Simulation summary

When a C atom (bonded to 3 H and Pt; one of 3 alike) of intact adsorbed Pt(MeCp)Me3 on clean Ge(100)-p(2×2) with buckled dimers (surface concentration Γ = 0.78 nm⁻²) is calculated with HSE06 ΔSCF on r2SCAN+rVV10 geometries (remark: its lab check passed, but had no case like this; partly dissociated, with a bond stretched by over 18%; at best metastable, as a reacted form is lower), the BE(C 1s) relative to E_vac of the surface prior to adsorption (single-line experimental calibration) is 288.08 eV.
We ran PBEsol ΔSCF on r2SCAN+rVV10 geometries on a C atom (bonded to H and 2 C) of intact adsorbed acetylacetone (enol) on hydroxylated monoclinic HfO2(001), with 7.6 bridging OH per nm² (coverage 0.95 per nm²) (remark: its lab check passed, but had no case like this; at best metastable, as a reacted form is lower) and found that its BE(C 1s) relative to E_vac of the surface prior to adsorption (single-line experimental calibration) is 289.83 eV.
When an added C atom (bonded to 1 Ta at 1.95 Å and 3 Hf at 2.19 to 2.37 Å; 2.2 Å into the monoclinic HfO2(001) from the electrode's outer plane) at C on O's site (2.2 Å into the monoclinic HfO2(001) from the electrode's outer plane) in a stack of m-HfO2(001) between two TaN(001) contacts is calculated with PBEsol ΔSCF on r2SCAN geometries (remark: atoms' shifts narrowly missed their lab check; one small model of the interface; the stack has a lower, rebuilt form; the oxide's binding energies are probably too high), the Fermi-level-referenced C 1s binding energy (calibrated with one measured line) is 282.08 eV.
When a C atom (in C2H5O; bonded to 2 H, O and C) of reacted EtOH (split into C2H5O (on Y) and H (on O)) on bare bixbyite Y2O3(111) (coverage 0.52 per nm²) is calculated with r2SCAN ΔSCF on r2SCAN+rVV10 geometries (remark: its lab check passed, but had no case like this; other products may be lower), the BE(C 1s) relative to E_vac of the surface prior to adsorption (single-line experimental calibration) is 291.27 eV.
When a C atom (bonded to H, O and 2 C) of intact adsorbed iPrOH on ZnO(0001) (wurtzite, hydroxylated, 5.6 bridging OH/nm²) (surface concentration Γ = 0.92 nm⁻²) is calculated with r2SCAN ΔSCF on r2SCAN+rVV10 geometries (remark: the slab has an unscreened polarization field; the slab's own field lowers the top's lines by roughly 0.2 eV against the substrate's; at best metastable, as a reacted form is lower; a bond of the surface opens), the BE(C 1s) relative to E_vac of the surface prior to adsorption (single-line experimental calibration) is 290.09 eV.
When a C atom (bonded to F and 2 C, and to N of the surface) of intact adsorbed hexafluorobutadiene on bare β-Si3N4(0001) (coverage 0.67 per nm²) is calculated with PBEsol ΔSCF on r2SCAN+rVV10 geometries (remark: its lab check passed, but had no case like this; the surface is metastable, as it has a lower form; at best metastable, as a reacted form is lower), the BE(C 1s) relative to E_vac of the surface prior to adsorption (single-line experimental calibration) is 294.76 eV.
We ran PBEsol ΔSCF on r2SCAN+rVV10 geometries on a C atom (in C2H7NSSb; bonded to 3 H and N; one of 2 alike) of the adsorbed product of the step O-Sb(NMe2)2* + H2S → O-Sb(NMe2)(SH)* + HNMe2 (earlier: Sb(NMe2)3 binds at O-H and loses NMe2 as HNMe2) on low-cristobalite SiO2 (101) facet terminated by single silanols at 4.9/nm² (surface concentration Γ = 0.61 nm⁻²) (remark: its lab check passed, but had no case like this; the product may have lower forms; less sure, as electrons probably drifted into a level that the hole pulls down) and found that its BE(C 1s) relative to E_vac of the surface prior to adsorption (single-line experimental calibration) is 291.46 eV.
We ran RPBE ΔSCF on r2SCAN+rVV10 geometries on a C atom (bonded to 3 H and N; one of 4 alike) of intact adsorbed Hf(NEtMe)4 on clean Al(111) (surface concentration Γ = 0.69 nm⁻²) (remark: its lab check passed, but had no case like this) and found that its C 1s BE (vs. E_F, one-point calibration to experiment) is 285.75 eV.
When a C atom (bonded to H and 3 F) of intact adsorbed CHF3 on hydroxylated (-111) surface of monoclinic ZrO2 with 4.5 bridging OH groups per nm² (surface concentration Γ = 0.75 nm⁻²) is calculated with PBEsol ΔSCF on r2SCAN+rVV10 geometries (remark: its lab check passed, but had no case like this; less sure, as electrons probably drifted into a level that the hole pulls down), the BE(C 1s) relative to E_vac of the surface prior to adsorption (single-line experimental calibration) is 297.27 eV.
When a C atom (bonded to 3 H and C; 3.5 Å above the adsorbate-free surface's top heavy atom; one of 2 alike) of intact adsorbed dicobalt hexacarbonyl tert-butylacetylene on clean Cu(111) (surface concentration Γ = 0.67 nm⁻²) is calculated with PBEsol ΔSCF on r2SCAN+rVV10 geometries (remark: its lab check passed, but had no case like this; partly dissociated, with a bond stretched by over 18%), the C 1s BE (vs. E_F, one-point calibration to experiment) is 283.95 eV.
When a C atom (in a molecule with no bond to the surface; bonded to 2 C and 2 Co) of intact adsorbed dicobalt hexacarbonyl tert-butylacetylene on hydroxylated α-Al2O3(0001), with 15.3 bridging OH per nm² (coverage 0.73 per nm²) is calculated with PBEsol ΔSCF on r2SCAN+rVV10 geometries (remark: its lab check passed, but had no case like this), the BE(C 1s) relative to E_vac of the surface prior to adsorption (single-line experimental calibration) is 289.61 eV.
When a C atom (in C2H5Zn; bonded to 3 H and C) of the adsorbed product of the step ZnEt2 → ZnEt* + Et* on pristine AlN (10-10) facet (surface concentration Γ = 1.08 nm⁻²) is calculated with PBEsol ΔSCF on r2SCAN+rVV10 geometries (remark: its lab check passed, but had no case like this; the product may have lower forms), the BE(C 1s) relative to E_vac of the surface prior to adsorption (single-line experimental calibration) is 290.08 eV.